First-principles data

1. ordered Hf0.5Zr0.5O2 in Pc, Zr monovacancy next to an O monovacancy, ordered arrangement of the alloy atoms: PBE0 (remark: the host may rearrange around v_O–v_Zr(+1); the host may rearrange around v_Zr(-1); v_Zr can rearrange into a lower defect) binding energy (positive if they attract) (v_O(+2) + v_Zr(-1) → v_O–v_Zr(+1)) 1.68 eV
2. pseudowollastonite-type BaGeO3 in C2/c, interstitial H: HSE06 hybrid DFT transition level above valence band (+1/-1) 4.13 eV, transition level below conduction band (+1/-1) 1.29 eV